{"formula": "an interstitial O at the 180° domain wall on (010) in polar orthorhombic (Pca21) HfO2", "case": "with the tetragonal pattern reversed and the polar layers in register, which is locally Pbca, charge -2, defect at (0, 0, 0.5) of the non-polar parent's cell, one defect per 53 Å² of wall", "xc": "HSE06 on r2SCAN+rVV10 geometries", "remark": "not checked against measurements; the defect partly reverses its neighbours; the defect changes its form as the wall passes; uncorrected for its images' field, which can attract the wall", "size of its energy difference between the two domains [eV]": 0.000}
{"formula": "vacant O site at the 180° domain wall lying in the (100) plane of the polar o-phase (Pca2₁) of Hf0.5Zr0.5O2", "case": "with the tetragonal pattern kept and the polar layers in register, cations ordered in planes that alternate along c, charge 0, defect at (0.25, 0.25, 0.25) of the non-polar parent's cell, 4-fold O site, one defect per 51 Å² of wall", "xc": "LDA on r2SCAN+rVV10 geometries", "remark": "not checked against measurements", "size of its energy difference between the two domains [eV]": 0.044}